DFT results

Task: estimate the r2SCAN result for the F-H pair (F off-centre on a vacant Ru site and interstitial H) in Ru [#194] (separated by 3.98 Å, 1 host atom adjacent to both, 3 Ru around F, 6 Ru around H, 96-site supercell) (remark: not checked against measurements; may include binding to the vacancy beside F; the interaction reaches far, so further shells and periodic images may matter).
Answer: binding energy of the complex (positive if association is favoured) -0.083 eV

Task: estimate the r2SCAN result for an interstitial N2 molecule in amorphous In2O3 (charge 0, as an N2 molecule, with N bonded to no metal, and N bonded to In at 2.53 Å, In at 2.64 Å) (remark: a learned potential made the glass).
Answer: interatomic distance in the N–N bond 1.102 Å, highest harmonic vibrational frequency of the defect atoms (host fixed) 2294 cm^-1 and average Bader charge of those N atoms -0.07 e